Simulation summary

amorphous indium gallium zinc oxide with an atomic ratio of In:Ga:Zn = 2:3:1, In atom (neighbours O at 2.03, 2.07, 2.09, 2.16 and 2.49 Å; nearest metal Zn at 3.09 Å; 4.51 Å from the defect) at an O vacancy holding one H (charge 0; as H on metal; the missing O was bonded to 2 In and 2 Ga; nearest metals Ga at 2.0 Å, In at 2.1 Å, Ga at 2.2 Å, In at 2.2 Å and Zn at 3.4 Å) by r²SCAN (remark: a learned potential made the glass; it may ionize in a larger cell; this form is never the stable one in HSE06) => N_s↑ − N_s↓ in the atom's PAW sphere 0.010 electrons, l = 1 projected spin population in the atom's PAW augmentation sphere 0.004 electrons, local d spin magnetization in the PAW sphere 0.000 electrons
amorphous InGaZnO4 of low density (4.75 g/cm³), Zn atom (neighbours O at 1.86, 1.88 and 1.91 Å; nearest metal Ga at 3.06 Å; 4.64 Å from the defect) at an O vacancy with two H 3.0 Å away (charge +1; as H2; the missing O was bonded to 1 Ga and 2 Zn; the metals nearest to the vacant site are Ga at 1.8 Å, Zn at 2.6 Å, Zn at 2.8 Å, In at 3.1 Å and Ga at 3.7 Å) by r²SCAN (remark: a learned potential made the glass; the structure isn't a minimum in HSE06; this form is never the stable one in HSE06) => N_s↑ − N_s↓ in the atom's PAW sphere 0.004 electrons, l = 1 projected spin population in the atom's PAW augmentation sphere 0.003 electrons, local d spin magnetization in the PAW sphere 0.001 electrons